Calculated properties

[LAK on r2SCAN geometries] amorphous In-Ga-Zn oxide (In:Ga:Zn = 3:2:1), O atom (bonded to 2 In and 1 Ga; to 3 In and 1 Ga without the defect; 2.27 Å from the defect) at an O vacancy (charge +2; the missing O was bonded to 2 In and 2 Ga; nearest metals In at 2.2 Å, Ga at 2.2 Å, Ga at 2.3 Å, In at 2.4 Å and In at 3.0 Å) (remark: such values missed their lab check; a learned potential made the glass; includes a lasting rearrangement of the glass): quadrupole coupling C_Q of ¹⁷O = 3.58 MHz
[optB88-vdW//rev-vdW-DF2] reaction WCl5(g) + 2 SiCl4(g) + 13/2 H2(g) → WSi2(s) + 13 HCl(g) (remark: this method missed its lab check, putting depositions too far uphill): electronic reaction energy = 6.66 eV, reaction free energy with each gas at 1 bar (200 °C) = 4.11 eV, reaction free energy with each gas at 1 bar (300 °C) = 3.58 eV, reaction free energy with each gas at 1 bar (400 °C) = 3.05 eV
[HSE06 on r2SCAN geometries] amorphous InGaZnO4 (cooled at 3 K/ps), Zn atom (bonded to 3 O and 1 H; to 4 O without the defect; 1.70 Å from the defect) at an O vacancy holding two H (charge +2; as one H on metal and a hydroxyl; the missing O was bonded to 1 In, 1 Ga and 2 Zn; nearest metals Ga at 1.9 Å, Zn at 2.1 Å, Zn at 2.5 Å, In at 2.6 Å and Ga at 3.5 Å) (remark: such values missed their lab check; a learned potential made the glass; includes a lasting rearrangement of the glass): quadrupole coupling C_Q of ⁶⁷Zn = 14.2 MHz
[harmonic transition-state theory on rev-vdW-DF2] the reaction Rh(CH2CHCH2)2* + H* → Rh(CH2CHCH2)* + CH3CHCH2* on Rh(211) (remark: this method missed its lab check on barriers; the saddle is only one stage's, and another may be higher; DFT didn't follow the whole path; an earlier saddle may be higher): log10 of the forward rate constant in s⁻¹ (200 °C, per site at unit coverages) = 4.6, log10 of the forward rate constant in s⁻¹ (300 °C, per site at unit coverages) = 6.2, log10 of the forward rate constant in s⁻¹ (400 °C, per site at unit coverages) = 7.2, log10 of the backward rate constant in s⁻¹ (300 °C, per site at unit coverages) = 5.6